Simulation summary

We ran DFT-PBEsol on a neutral Ga-on-Mg antisite defect in MgPd2Ga (space group Fm-3m, #225) (vs. pure elements, 32 atoms/cell) and found that its defect formation energy is 0.22 eV.

We ran DFT (LDA) on the (101) AuIn8 surface (space group I4/mmm, #139) (8.2 Å thick layer) (remark: doubtful) and found that its density of states within about 0.2 eV of the Fermi level is 0.390 states/eV per atom.

We ran DFT (r2SCAN) on Ti4C (space group R-3m, #166) and found that its lattice constant a is 3.004 Å, its lattice constant c is 28.86 Å, its density is 4.495 g/cm³, its mean distance to the nearest neighbour is 2.396 Å and its shortest distance between two atoms is 2.101 Å.

When CsKAgSb (space group P2_1/m, #11) is calculated with hybrid DFT (HSE06), the lattice constant a is 6.592 Å, the lattice constant b is 6.495 Å and the lattice constant c is 7.542 Å.

We ran DFT (r2SCAN) on substitutional Mg on the Zn site (10-fold site) in LaNi4Zn8 (space group C2/m, #12) (1/16 substitution) and found that its lattice constant a is 10.02 Å, its lattice constant b is 8.623 Å, its lattice constant c is 5.017 Å, its mean distance from the doped site to its 10 nearest neighbours is 2.683 Å and its change in volume per atom is 1.383 %.

When BaCaCuO3 (space group C2/m, #12) is calculated with DFT (r2SCAN), the energy of formation is -2.26 eV per atom.

We ran revTPSS on the (001) surface of rock-salt SrS (space group Fm-3m) (17.9 Å film) and found that its ionization potential is 4.55 eV.

When the (100) facet of Pu (plutonium) (space group Fddd, #70) (9.6 Å thick layer) is calculated with PBEsol+SOC, the density of states within about 0.2 eV of the Fermi level is 2.703 states/eV per atom.